Calculated properties

Crystal & System & Theory & Remark & Result \\
\hline
surface reaction CH3CHCH* → CH3CCH* + H* on the Si-terminated PtSi(011) surface (axes b < a < c) & - & r²SCAN+rVV10//rev-vdW-DF2 & not checked against measurements & reaction energy (each species adsorbed separately) -0.20 eV \\
SiCl2OCH3(ads) → SiClOCH3(ads) + Cl(ads) on Si-terminated NbSi2(10-12) & - & optB88-vdW//rev-vdW-DF2 & not checked against measurements & reaction energy (each species adsorbed separately) -0.09 eV \\
cyclo[C(CF3)CHC(CF3)OSiHO]* + * → cyclo[C(CF3)CHC(CF3)OSiO]* + H* over Ir(211) & - & r²SCAN+rVV10//rev-vdW-DF2 & not checked against measurements & reaction energy (each species adsorbed separately) -0.87 eV \\
the reaction chain-C6* → CCCCC* + C* on Si-terminated MnP-type RhSi(011) (axes b < a < c) & chain-C6: a chain of bare carbon atoms & rev-vdW-DF2 & not checked against measurements & reaction energy (each species adsorbed separately) 1.02 eV \\
the reaction MoF* → Mo* + F* on Si-terminated hexagonal MoSi2(10-11) & - & rev-vdW-DF2 & this method puts whole depositions too far uphill & reaction energy (each species adsorbed separately) 0.63 eV \\
hydroxylated m-ZrO2(-111) (4.5 bridging OH nm⁻²) & reaction O-H* + BCl3 → O-BCl2* + HCl (first ligand exchange), 1.33 nm² surface cell & ωB97M-V//r²SCAN+rVV10 & not checked against measurements; other bonds change too & reaction energy (from the separated reactants to the separated products) -2.58 eV; reaction energy (from the separated reactants to the adsorbed products, before desorption) -3.01 eV; desorption energy of the gaseous product 0.43 eV \\
the reaction Al(CH3CH(CH2)CH3)2(Me-amd)* → Al(CH3CH(CH2)CH3)2* + Me-amd* on Al/Rh-terminated RhAl(110) & Me-amd: N,N'-dimethylacetamidinate & r²SCAN+rVV10//rev-vdW-DF2 & this method puts whole depositions too far uphill & reaction energy (each species adsorbed separately) -0.12 eV \\
amorphous SiO2 with 4.1 OH per nm² & reaction O-H* + Ru(acac)2(CO)2 → O-Ru(acac)(CO)2* + Hacac (Ru(acac)2(CO)2 = bis(acetylacetonato)dicarbonylruthenium) at a full inhibitor layer of (dimethylamino)trimethylsilane (bound by SiMe3(NMe2) + H* → SiC3H9* + C2H7N; 2.8 per nm²), less one molecule per cell,, 1.45 nm² cell & rev-vdW-DF2//r²SCAN+rVV10 & not checked against measurements; one patch of a glass that a learned potential made; the slab has a lower form & reaction energy (from the separated reactants to the adsorbed products) 0.23 eV; reaction energy (from the separated reactants to the separated products) 0.92 eV \\
CH3NCH2* decomposition to CH3NCH* + H* on the Si termination of C49-TiSi2(021) in the a < c < b cell setting & - & rev-vdW-DF2 & not checked against measurements & reaction energy (each species adsorbed separately) -0.12 eV \\
dissociation of adsorbed SiH2I2 into adsorbed SiH2I and I on the Co/Si-terminated CoSi(100) surface & - & optB88-vdW//rev-vdW-DF2 & not checked against measurements; an adsorbate has partly split & reaction energy (each species adsorbed separately) -0.39 eV \\
CH3C(CH3)NCCH3(ads) → CH3C(CH2)NCCH3(ads) + H(ads) on Si-terminated CoSi2(111) & - & RPBE//rev-vdW-DF2 & not checked against measurements & reaction energy (each species adsorbed separately) 0.05 eV \\
Si(111) with one H on each top Si atom & etch step F2(g) → F (on a further H) + F (on a further Si), with the surface's Si-H parted, which frees HF (the first reaction of F2 near the Si-Si back bond of (*Si)SiF3; once the site has reacted with 2 HF), 1.15 nm² surface cell & rev-vdW-DF2//r²SCAN+rVV10 & not checked against measurements & reaction energy (from the separated reactants to the product) -6.62 eV \\
cyclo[CH2CH2CH2CH2CH2]* + * → cyclo[CH2CH2CH2CH2CH]* + H* over Mo(111) & - & RPBE//rev-vdW-DF2 & not checked against measurements & reaction energy (each species adsorbed separately) 0.00 eV \\
BPSG oxide with atomic ratios B/Si = 3/14 and P/Si = 2/14 (simulation cell Si28B6P4O75) & reaction Si-O + H2O → Si-OH + H-O of one molecule with one Si-O bond, single reaction site picked for a low TS: breaking bond 1.62 Å, first shell of attacked Si 4 O, first shell of leaving O 2 Si, angle at leaving atom 144° & rev-vdW-DF2 on r²SCAN+rVV10 geometries & the same calculation in r2SCAN+rVV10 missed its lab check on reaction energies; the glass is a bond-switching model & reaction energy (from the free gas and the empty glass, negative if favourable) -0.32 eV \\
reaction NH3* + F* → NH2* + HF* on Ni-terminated δ-Ni2Si(100) (axes b < a < c) & - & rev-vdW-DF2 & not checked against measurements & reaction energy (each species adsorbed separately) 0.96 eV \\
dissociation of adsorbed AlFI2 into adsorbed AlI2 and F on the Al/Ni-terminated NiAl(110) surface & - & r²SCAN+rVV10//rev-vdW-DF2 & this method puts whole depositions too far uphill; a bond is so stretched that an adsorbate may be little more than its pieces & reaction energy (each species adsorbed separately) 1.02 eV \\
reaction Rh(Cp)* + O* → Rh(cyclo[CCHCHCHCH])* + OH* on Rh(111) & - & r²SCAN+rVV10//rev-vdW-DF2 & this method puts whole depositions too far uphill; the slab's lower magnetic state isn't used & reaction energy (each species adsorbed separately) 0.05 eV \\
Al3O3N in the amorphous state & reaction Al-O + H2O → Al-OH + H-O of one molecule with one Al-O bond, at one 1.77 Å bond picked for a low product, with the attacked Al bonded to 3 O and 1 N, and the leaving O to 3 Al at angles of 92° and 134° to the bond & r²SCAN on r²SCAN+rVV10 geometries & the same calculation in r2SCAN+rVV10 missed its lab check on reaction energies; a learned potential made the glass; other bonds change too; the search is unsure in glasses with a metal; the molecule splits at another bond first & reaction energy (from the free gas and the empty glass, negative if favourable) -0.79 eV \\
OH-covered m-HfO2(001) with 7.6 nm⁻² bridge-bonded OH & etch step *Hf + *OH + HCl(g) + H2O(g) → *Hf-Cl + H2O(g) + H2O(g) (HCl turning OH into H2O, with H2O as the proton's relay), 1.06 nm² surface cell & RPBE//r²SCAN+rVV10 & not checked against measurements & reaction energy (from the separated reactants to the separated products) -0.06 eV; reaction energy (from the separated reactants to the separated products, at the best site found) 0.12 eV; reaction energy (from the separated reactants to the adsorbed products, before desorption) -0.68 eV \\
AlHI(ads) → AlI(ads) + H(ads) on Al-terminated Al3Ti(110) & - & rev-vdW-DF2 & this method puts whole depositions too far uphill & reaction energy (each species adsorbed separately) 0.06 eV \\
CHNH2(ads) → CNH2(ads) + H(ads) on Al-terminated RuAl(100) & - & optB88-vdW//rev-vdW-DF2 & not checked against measurements & reaction energy (each species adsorbed separately) 0.48 eV \\
CoH(PF3)2* → CoH(PF3)* + PF3* on Co(0001) & - & rev-vdW-DF2 & this method puts whole depositions too far uphill; a ligand is bound by another atom than usual & reaction energy (each species adsorbed separately) -0.33 eV \\
otherwise clean silicon (001)-(2×1) surface & reaction H* + H* → H2(g) (recombinative desorption) at facing atoms of two dimer rows (Ge-H and Ge-H), 2.36 nm² surface cell & RPBE//r²SCAN+rVV10 & not checked against measurements; a bare dimer is flat rather than buckled in some state; a state with two lone dangling bonds may have a lower, spin-polarized form & reaction energy (to the separated products) 0.44 eV; reaction energy (to the adsorbed products, before desorption) 1.35 eV \\
the reaction CH3NC(CH3)(O)NCH3* → Me-amd* + O* on Cu(111) & Me-amd: N,N'-dimethylacetamidinate & rev-vdW-DF2 & not checked against measurements & reaction energy (each species adsorbed separately) -1.17 eV \\